a-Sn6Ge15As13Se66
functional: r2SCAN with HSE06's shift
remark: a learned potential made the glass; this method failed a lab check: Tauc gap, between like materials
calculated Tauc gap: 1.62 eV

a-Si35B30C35 (at.%, 2.308 g/cc)
functional: r2SCAN+rVV10
remark: a learned potential made the glass
Young's modulus: 192 GPa
mean bond length: 1.874 Å
formation energy: 0.293 eV/atom
pressure: -6.6 GPa

a-Ga16Ge32Se52
functional: r2SCAN with HSE06's shift
remark: a learned potential made the glass; this method failed a lab check: Tauc gap, between like materials
calculated Tauc gap: 1.02 eV

amorphous 58ZnO·23GeO2·19WO3
functional: r2SCAN with HSE06's shift
remark: a learned potential made the glass
calculated Tauc gap: 4.08 eV
refractive index at 633 nm: 1.934

a-Si0.68Y0.2B0.12O0.566N0.849
functional: r2SCAN+rVV10
remark: a learned potential made the glass
density: 3.295 g/cm³
Young's modulus: 141 GPa
mean coordination of the cations: 4.26
mean bond length: 1.869 Å
formation energy: -1.91 eV/atom

a-Si0.89Al0.11O1.076N0.579
functional: r2SCAN+rVV10
remark: a learned potential made the glass
density: 2.632 g/cm³
Young's modulus: 132 GPa
mean coordination of the cations: 4.01
mean bond length: 1.689 Å
formation energy: -2.22 eV/atom

amorphous Ca48Zr32Ti20 alloy
functional: r²SCAN
remark: a learned potential made the glass
density: 3.085 g/cm³
mean coordination: 12.1
mean bond length: 3.484 Å
formation energy: 0.239 eV/atom

a-Ge18As27Te26.9Se28.1
functional: r2SCAN+D3
remark: a learned potential made the glass
formation energy: -0.00747 eV/atom

amorphous Zr53Si25Nb14Al8
functional: r²SCAN
remark: a learned potential made the glass
density: 5.972 g/cm³
mean coordination: 11.9
mean bond length: 3.039 Å
formation energy: -0.424 eV/atom

a-Si0.95B0.05O1.093N0.588
functional: r2SCAN with HSE06's shift
remark: a learned potential made the glass
calculated Tauc gap: 5.33 eV
refractive index at 633 nm: 1.668

a-Ge25As9Te66
functional: HSE06
remark: a learned potential made the glass
calculated gap without tail states: 1.30 eV

amorphous 65MgO·35SiO2
functional: r²SCAN
remark: a learned potential made the glass
formation energy: -2.914 eV/atom

a-Ga9Ge36Se55
functional: r2SCAN with HSE06's shift
remark: a learned potential made the glass; this method failed a lab check: Tauc gap, between like materials
calculated Tauc gap: 1.27 eV

amorphous 40.7Ta2O5·22Bi2O3·37.4TiO2
functional: r2SCAN+rVV10
remark: a learned potential made the glass
density: 7.360 g/cm³
Young's modulus: 84.0 GPa
mean coordination of the cations: 5.68
mean bond length: 2.061 Å
formation energy: -2.74 eV/atom

a-Ge33Te17S50
functional: r2SCAN with HSE06's shift
remark: a learned potential made the glass; this method failed a lab check: Tauc gap, between like materials
calculated Tauc gap: 1.43 eV

a-Ge13Se37S50
functional: r2SCAN+rVV10
remark: a learned potential made the glass
density: 3.147 g/cm³
Young's modulus: 11.6 GPa
mean coordination: 2.26
mean bond length: 2.239 Å
formation energy: -0.0370 eV/atom

a-Ag10Ge20Te20Se50 (at.%)
functional: r2SCAN with HSE06's shift
remark: a learned potential made the glass; this method failed a lab check: Tauc gap, between like materials
calculated Tauc gap: 0.991 eV

amorphous Sb25Ge11Se64
functional: r2SCAN+rVV10
remark: a learned potential made the glass
density: 4.821 g/cm³
Young's modulus: 17.1 GPa
mean coordination: 2.55
mean bond length: 2.537 Å
formation energy: -0.190 eV/atom

amorphous Ge23Se77
functional: r²SCAN
remark: a learned potential made the glass
static dielectric constant: 8.05

a-As40Te45Se15
functional: r2SCAN with HSE06's shift
remark: a learned potential made the glass
refractive index at 1550 nm: 4.000

a-Si84C16 (at.%, 2.224 g/cc)
functional: r2SCAN+rVV10
remark: a learned potential made the glass
Young's modulus: 119 GPa
mean bond length: 2.251 Å
formation energy: 0.294 eV/atom
pressure: -5.1 GPa

amorphous Co44Fe30Ta7B19 alloy
functional: r²SCAN
remark: a learned potential made the glass
density: 9.004 g/cm³
mean coordination: 12.3
mean bond length: 2.474 Å
formation energy: -0.0120 eV/atom

amorphous 53ZnO·30GeO2·17SnO2
functional: r²SCAN
remark: a learned potential made the glass
static dielectric constant: 11.7

a-Ge20Te39Se41
functional: r2SCAN with HSE06's shift
remark: a learned potential made the glass; this method failed a lab check: Tauc gap, between like materials
calculated Tauc gap: 0.944 eV

a-Sn9Ge11Te39S41
functional: r2SCAN with HSE06's shift
remark: a learned potential made the glass; this method failed a lab check: Tauc gap, between like materials
calculated Tauc gap: 0.916 eV

amorphous 82.4SiO2·8.8Al2O3·8.8B2O3
functional: r2SCAN+rVV10
remark: a learned potential made the glass
density: 2.197 g/cm³
Young's modulus: 60.4 GPa
mean coordination of the cations: 3.86
mean bond length: 1.609 Å
formation energy: -2.91 eV/atom

a-Hf0.9Al0.05Si0.05O0.79N0.79
functional: r²SCAN
remark: a learned potential made the glass
static dielectric constant: 24.2

amorphous 68SiO2·26.7Al2O3·5.3Y2O3
functional: r²SCAN
remark: a learned potential made the glass
formation energy: -3.047 eV/atom

a-Si0.7Al0.3O0.411N0.959
functional: r2SCAN+rVV10
remark: a learned potential made the glass
density: 2.942 g/cm³
Young's modulus: 195 GPa
mean coordination of the cations: 4.04
mean bond length: 1.758 Å
formation energy: -1.66 eV/atom

a-Ge35Sb32S33
functional: r2SCAN with HSE06's shift
remark: a learned potential made the glass; this method failed a lab check: Tauc gap, between like materials
calculated Tauc gap: 0.548 eV

amorphous 66.7SiO2·23.3B2O3·10Al2O3
functional: r2SCAN+rVV10
remark: a learned potential made the glass
density: 2.149 g/cm³
Young's modulus: 55.8 GPa
mean coordination of the cations: 3.66
mean bond length: 1.566 Å
formation energy: -2.83 eV/atom

a-Sn5Ge20Se75
functional: r2SCAN with HSE06's shift
remark: a learned potential made the glass; this method failed a lab check: Tauc gap, between like materials
calculated Tauc gap: 1.68 eV